## In₃GaTeSe₃ (No. 31), neutral Ga self-interstitial (Gaᵢ), supercell size: 32 atoms, reference: pure elements
r2SCAN+D3(BJ) results
remark: doubtful
energy of formation: 1.37 eV

## Hg₃Zn₅Te₈ (No. 8), neutral vacant Hg site (Va_Hg) (site 2 of 2), supercell size: 32 atoms, reference: pure elements
PET-OMat-S+D3(BJ) (machine-learned potential) results
energy of formation: 1.07 eV

## zinc germanium dinitride (ZnGeN₂) (No. 160), neutral vacant Ge site (Va_Ge), supercell size: 28 atoms, reference: pure elements
LAK results
remark: doubtful: it includes the strain energy of another functional's geometry
energy of formation: 4.21 eV

## CaMgPO₄F (No. 15), neutral vacant Mg site (Va_Mg), supercell size: 48 atoms, reference: pure elements
r2SCAN results
energy of formation: 10.82 eV

## Ba₃In₂WO₉ (No. 164), neutral vacant Ba site (Va_Ba) (site 2 of 2), supercell size: 45 atoms, reference: pure elements
r2SCAN+rVV10 results
energy of formation: 9.19 eV

## MgYHgTl (No. 216), neutral antisite Y on the Mg sublattice (Y_Mg), supercell size: 32 atoms, reference: pure elements
r2SCAN-L results
remark: doubtful: it includes the strain energy of another functional's geometry
energy of formation: -0.06 eV

## Sc₈C₃Se₄O (No. 166), neutral interstitial H (Hᵢ), supercell size: 32 atoms, reference: pure elements
HSE06 results
remark: doubtful: it includes the strain energy of another functional's geometry
energy of formation: 0.48 eV

## In3Al3P2Sb4 (P1), neutral P-on-Al antisite (site 1 of 3), 24-atom cell, from the pure elements
HSE06 results
remark: doubtful: it includes the strain energy of another functional's geometry
energy of formation: 2.39 eV